| compound | space group | method | total magnetic moment per atom [μB per atom] |
|---|---|---|---|
| K4EuSi3O9 | Ama2 | r²SCAN | 0.41 |
| FeCrO4F | C2/c | r2SCAN+U | 0.00 |